First-principles data

We ran CHGNet 0.3.0 (machine-learned potential) on ordered Si₁.₅Ge₀.₅C [Cc, no. 9] (biaxially strained by -2.4% in the (001) plane) and found that its strain-induced change in total energy is 13.63 meV per atom and its half-trace of the in-plane stress tensor (compression negative) is -6.945 GPa. We ran DFT-PBEsol on willemite-II silicon nitride (uniaxially strained by +0.8% along [001]) and found that its calculated min. direct gap is 3.987 eV. In the lab, unstrained Si3N4 (γ, spinel, Fd-3m) shows a band gap of 5.05 eV (direct). We ran DFT-PBEsol on ordered Hf₀.₂₅Ti₀.₇₅N [Pm3̄m, no. 221] and found that its V/N is 9.9 A^3/atom. We ran DFT-PBEsol on Zn₆S₅Se [P3m1, no. 156] (biaxially strained by -1.5% in the (0001) plane) and found that its V/N is 19.3 A^3/atom. When InSc₃B [Pm3̄m, no. 221] (same cell size and shape as Sc₃InN) is calculated with DFT (LDA), the calculated band gap Eg is 0.00 eV. When K3Na2Cl5 [Immm] (+1% uniaxial strain along [010]) is calculated with DFT-PBE, the V/N is 29.1 A^3/atom. We ran vdW-DF2 on Ga2Al2SnO8 [C2/m] and found that its me* is 0.33 mₑ. We ran PBE+D3(BJ) on FeSr₂O₂Br₂ [I4/mmm, no. 139] and found that its V/N is 19.4 A^3/atom.